- FeCaF5 [P21/c]: r²SCAN+U bulk modulus B0 56 GPa
- Li2RbSbS4 [I-42m]: r²SCAN + SOC bandgap (r2SCAN, SOC included) 2.56 eV
- La4GaBiO [Cmcm]: r²SCAN+rVV10 average Bader volume per La atom 26.4 Å^3, average Bader volume per Ga atom 38.8 Å^3, average Bader volume per Bi atom 44.7 Å^3, average Bader volume per O atom 12.8 Å^3
- MnV3(PO4)6 [P1]: r²SCAN+U dE_g/dP 12.1 meV/GPa, computed bandgap volume deformation potential αV -0.80 eV, computed derivative of the smallest direct gap with respect to ln V -1.00 eV, fractional change in magnetic moment per fractional change in volume 0.24, B 66.4 GPa
- TiLiCsBr6 [P312]: r²SCAN+rVV10 volume 35.1 Å³/atom
- CuTa2O6 [Immm]: DFT-r2SCAN a-axis hole effective mass 1.2 m_e, hole effective mass along the b axis 3.8 m_e, c-axis hole mass mh,c 12 m_e
- NbCa2Na3Se6 [C2/m]: r²SCAN + SOC bandgap (r2SCAN, SOC included) 0.74 eV
- Ag4Te2SeS5 [Amm2]: r²SCAN+rVV10 wavelength at the reflectance minimum 580 nm, dip reflectance 31 %
- InZrSc2N [P4/mmm]: DFT-r2SCAN Sc 3d contribution to N(EF) in states per eV per Sc atom 0.68, Zr 4d contribution to N(EF) in states per eV per Zr atom 0.91, In 5s contribution to N(EF) in states per eV per In atom 0.001, In 5p contribution to N(EF) in states per eV per In atom 0.025, N 2p contribution to N(EF) in states per eV per N atom 0.043
- ZnRh2Ti [P4/mmm]: DFT-r2SCAN bare intraband plasma frequency ħω_p 2.50 eV, lowest principal unscreened plasma frequency 1.26 eV, lowest plasmon energy 12.45 eV, αs (opaque sample) 46 %, daylight transmittance of a 10 nm film 21 %, width of the hyperbolic frequency range 0.00 eV
- Pt2RbS3 [R-3m]: DFT-r2SCAN average Rb Bader charge 0.84 e, average Pt Bader charge 0.27 e, average S Bader charge -0.46 e
- C6H12PN3 [R3m]: r²SCAN+rVV10 average electron effective mass 0.86 m_e